* trigonal Li4Ba2Cu11 (P-3m1, no. 164): a learned potential, on slabs that it relaxed and DFT didn't Wulff-averaged surface energy from slabs optimized by a machine learning interatomic potential without DFT relaxation 0.46 J m-2, relative area of the predominant {hkl} family on the equilibrium crystal shape (ECS), from MLIP-optimized slabs without DFT reoptimization 67 %, flatness of the equilibrium crystal shape from slabs relaxed with a machine-learning potential rather than DFT 3.84, Wulff shape elongation (MLIP-relaxed slabs, no DFT relaxation) 1, Wulff shape sphericity (MLIP-relaxed slabs, no DFT relaxation) 0.69
* trigonal Hf2In2N (P-3m1, no. 164): a learned potential, on slabs that it relaxed and DFT didn't Wulff-averaged surface energy from slabs optimized by a machine learning interatomic potential without DFT relaxation 1.13 J m-2, relative area of the predominant {hkl} family on the equilibrium crystal shape (ECS), from MLIP-optimized slabs without DFT reoptimization 42 %, flatness of the equilibrium crystal shape from slabs relaxed with a machine-learning potential rather than DFT 1.17, Wulff shape elongation (MLIP-relaxed slabs, no DFT relaxation) 1, Wulff shape sphericity (MLIP-relaxed slabs, no DFT relaxation) 0.90
* monoclinic SrH2Te2O8 (C2/c, no. 15): a learned potential, on slabs that it relaxed and DFT didn't Wulff-averaged surface energy from slabs optimized by a machine learning interatomic potential without DFT relaxation 0.48 J m-2, relative area of the predominant {hkl} family on the equilibrium crystal shape (ECS), from MLIP-optimized slabs without DFT reoptimization 40 %, flatness of the equilibrium crystal shape from slabs relaxed with a machine-learning potential rather than DFT 1.61, Wulff shape elongation (MLIP-relaxed slabs, no DFT relaxation) 1.37, Wulff shape sphericity (MLIP-relaxed slabs, no DFT relaxation) 0.86
* monoclinic Ga2GeO5 (P2/m, no. 10): a learned potential, on slabs that it relaxed and DFT didn't Wulff-averaged surface energy from slabs optimized by a machine learning interatomic potential without DFT relaxation 0.86 J m-2, relative area of the predominant {hkl} family on the equilibrium crystal shape (ECS), from MLIP-optimized slabs without DFT reoptimization 43 %, flatness of the equilibrium crystal shape from slabs relaxed with a machine-learning potential rather than DFT 1.26, Wulff shape elongation (MLIP-relaxed slabs, no DFT relaxation) 1.71, Wulff shape sphericity (MLIP-relaxed slabs, no DFT relaxation) 0.82
* Ir3AsP (I4/mmm): a learned potential, on slabs that it relaxed and DFT didn't Wulff-averaged surface energy from slabs optimized by a machine learning interatomic potential without DFT relaxation 0.81 J m-2, relative area of the predominant {hkl} family on the equilibrium crystal shape (ECS), from MLIP-optimized slabs without DFT reoptimization 69 %, flatness of the equilibrium crystal shape from slabs relaxed with a machine-learning potential rather than DFT 4.75, Wulff shape elongation (MLIP-relaxed slabs, no DFT relaxation) 1, Wulff shape sphericity (MLIP-relaxed slabs, no DFT relaxation) 0.65
* hexagonal Zr4O (P6_3/mmc, no. 194), face: (0 0 1): a learned potential, on slabs that it relaxed and DFT didn't Wulff-averaged surface energy from slabs optimized by a machine learning interatomic potential without DFT relaxation 1.97 J m-2, relative area of the predominant {hkl} family on the equilibrium crystal shape (ECS), from MLIP-optimized slabs without DFT reoptimization 60 %, flatness of the equilibrium crystal shape from slabs relaxed with a machine-learning potential rather than DFT 1, Wulff shape elongation (MLIP-relaxed slabs, no DFT relaxation) 1.01, Wulff shape sphericity (MLIP-relaxed slabs, no DFT relaxation) 0.96, area fraction of {001} facets in the Wulff shape (MLIP-relaxed slabs, no DFT relaxation) 10 %
* LiFeO2 (Pna21): a learned potential, on slabs that it relaxed and DFT didn't Wulff-averaged surface energy from slabs optimized by a machine learning interatomic potential without DFT relaxation 1.46 J m-2, relative area of the predominant {hkl} family on the equilibrium crystal shape (ECS), from MLIP-optimized slabs without DFT reoptimization 17 %, flatness of the equilibrium crystal shape from slabs relaxed with a machine-learning potential rather than DFT 1.09, Wulff shape elongation (MLIP-relaxed slabs, no DFT relaxation) 1.01, Wulff shape sphericity (MLIP-relaxed slabs, no DFT relaxation) 0.96
* rhombohedral NaBa3BiO6 (R-3c, no. 167): a learned potential, on slabs that it relaxed and DFT didn't Wulff-averaged surface energy from slabs optimized by a machine learning interatomic potential without DFT relaxation 1.00 J m-2, relative area of the predominant {hkl} family on the equilibrium crystal shape (ECS), from MLIP-optimized slabs without DFT reoptimization 43 %, flatness of the equilibrium crystal shape from slabs relaxed with a machine-learning potential rather than DFT 1, Wulff shape elongation (MLIP-relaxed slabs, no DFT relaxation) 1.14, Wulff shape sphericity (MLIP-relaxed slabs, no DFT relaxation) 0.95
* NdTaO4 (P21/c): a learned potential, on slabs that it relaxed and DFT didn't Wulff-averaged surface energy from slabs optimized by a machine learning interatomic potential without DFT relaxation 1.07 J m-2, relative area of the predominant {hkl} family on the equilibrium crystal shape (ECS), from MLIP-optimized slabs without DFT reoptimization 52 %, flatness of the equilibrium crystal shape from slabs relaxed with a machine-learning potential rather than DFT 1.18, Wulff shape elongation (MLIP-relaxed slabs, no DFT relaxation) 1.47, Wulff shape sphericity (MLIP-relaxed slabs, no DFT relaxation) 0.88
* monoclinic Tl2NbV5O16 (P2_1/m, no. 11): a learned potential, on slabs that it relaxed and DFT didn't Wulff-averaged surface energy from slabs optimized by a machine learning interatomic potential without DFT relaxation 0.40 J m-2, relative area of the predominant {hkl} family on the equilibrium crystal shape (ECS), from MLIP-optimized slabs without DFT reoptimization 32 %, flatness of the equilibrium crystal shape from slabs relaxed with a machine-learning potential rather than DFT 2.08, Wulff shape elongation (MLIP-relaxed slabs, no DFT relaxation) 1.08, Wulff shape sphericity (MLIP-relaxed slabs, no DFT relaxation) 0.84
* hexagonal CsBiO3 (P6_3/mmc, no. 194): a learned potential, on slabs that it relaxed and DFT didn't Wulff-averaged surface energy from slabs optimized by a machine learning interatomic potential without DFT relaxation 0.27 J m-2, relative area of the predominant {hkl} family on the equilibrium crystal shape (ECS), from MLIP-optimized slabs without DFT reoptimization 62 %, flatness of the equilibrium crystal shape from slabs relaxed with a machine-learning potential rather than DFT 1, Wulff shape elongation (MLIP-relaxed slabs, no DFT relaxation) 3.04, Wulff shape sphericity (MLIP-relaxed slabs, no DFT relaxation) 0.79
* hexagonal La5Bi3 (P6_3/mcm, no. 193), face: (0 0 1): a learned potential, on slabs that it relaxed and DFT didn't Wulff-averaged surface energy from slabs optimized by a machine learning interatomic potential without DFT relaxation 0.95 J m-2, relative area of the predominant {hkl} family on the equilibrium crystal shape (ECS), from MLIP-optimized slabs without DFT reoptimization 39 %, flatness of the equilibrium crystal shape from slabs relaxed with a machine-learning potential rather than DFT 1.08, Wulff shape elongation (MLIP-relaxed slabs, no DFT relaxation) 1, Wulff shape sphericity (MLIP-relaxed slabs, no DFT relaxation) 0.96, area fraction of {001} facets in the Wulff shape (MLIP-relaxed slabs, no DFT relaxation) 2 %
* orthorhombic CsInAs (Immm, no. 71): a learned potential, on slabs that it relaxed and DFT didn't Wulff-averaged surface energy from slabs optimized by a machine learning interatomic potential without DFT relaxation 0.32 J m-2, relative area of the predominant {hkl} family on the equilibrium crystal shape (ECS), from MLIP-optimized slabs without DFT reoptimization 40 %, flatness of the equilibrium crystal shape from slabs relaxed with a machine-learning potential rather than DFT 1.63, Wulff shape elongation (MLIP-relaxed slabs, no DFT relaxation) 1.33, Wulff shape sphericity (MLIP-relaxed slabs, no DFT relaxation) 0.86
* orthorhombic CsMn2Se3 (Cmcm, no. 63): a learned potential, on slabs that it relaxed and DFT didn't Wulff-averaged surface energy from slabs optimized by a machine learning interatomic potential without DFT relaxation 0.25 J m-2, relative area of the predominant {hkl} family on the equilibrium crystal shape (ECS), from MLIP-optimized slabs without DFT reoptimization 32 %, flatness of the equilibrium crystal shape from slabs relaxed with a machine-learning potential rather than DFT 1.09, Wulff shape elongation (MLIP-relaxed slabs, no DFT relaxation) 2.01, Wulff shape sphericity (MLIP-relaxed slabs, no DFT relaxation) 0.88
* triclinic KNa3Pd10P20 (P-1, no. 2): a learned potential, on slabs that it relaxed and DFT didn't Wulff-averaged surface energy from slabs optimized by a machine learning interatomic potential without DFT relaxation 1.34 J m-2, relative area of the predominant {hkl} family on the equilibrium crystal shape (ECS), from MLIP-optimized slabs without DFT reoptimization 27 %, flatness of the equilibrium crystal shape from slabs relaxed with a machine-learning potential rather than DFT 1.26, Wulff shape elongation (MLIP-relaxed slabs, no DFT relaxation) 1.09, Wulff shape sphericity (MLIP-relaxed slabs, no DFT relaxation) 0.92
* tetragonal GaSn2Bi (I-42d, no. 122), face: (0 0 1): a learned potential, on slabs that it relaxed and DFT didn't Wulff-averaged surface energy from slabs optimized by a machine learning interatomic potential without DFT relaxation 0.59 J m-2, relative area of the predominant {hkl} family on the equilibrium crystal shape (ECS), from MLIP-optimized slabs without DFT reoptimization 57 %, flatness of the equilibrium crystal shape from slabs relaxed with a machine-learning potential rather than DFT 1, Wulff shape elongation (MLIP-relaxed slabs, no DFT relaxation) 1.01, Wulff shape sphericity (MLIP-relaxed slabs, no DFT relaxation) 0.95, area fraction of {001} facets in the Wulff shape (MLIP-relaxed slabs, no DFT relaxation) 9 %